- Ag2HgGeTe2S2 (space group C2, No. 5), F_Te center, growth conditions giving the lowest defect formation energy: r2SCAN+rVV10 with HSE06 band edges formation energy (charge +1, Fermi level at VBM) 0.30 eV, formation energy (charge 0, Fermi level at VBM) 1.16 eV, formation energy (charge -1, Fermi level at VBM) 2.35 eV
- InGa3O6 (space group P-1, No. 2), neutral V_Ga center, Wyckoff 2i, x = 0.11, y = 0.17, z = 0.71, gallium-rich growth: r²SCAN E_f (unrelaxed) 10.23 eV, ΔM_net 1 μB
- RbTl2MoBr8 (space group P2/m): r2SCAN+U+rVV10 absolute value of the spin moment μS at the Tl site (SOC included) 0.18 μB, absolute value of the spin moment μS at the Mo site (SOC included) 2.15 μB
- cassiterite (stannic oxide), H_i center, growth conditions giving the lowest defect formation energy: r2SCAN with HSE06 band edges formation energy (charge +1, Fermi level at VBM) -1.87 eV, formation energy (charge 0, Fermi level at VBM) 0.95 eV